[RPBE ΔSCF on r²SCAN+rVV10 geometries] bare Cu(111) slab, surface Cu atom (bonded to 9 Cu, and to Zr of the adsorbate; 0.3 Å below the adsorbate-free surface's top heavy atom) beside intact adsorbed ZrBr4, surface coverage 1.14 nm⁻² (remark: its lab check passed, but had no case like this): EB(Cu 2p3/2) (EF = 0, calibrated to one experimental line) = 933.32 eV, Cu 2p3/2 chemical shift referenced to the substrate's own Cu 2p3/2 line = 0.51 eV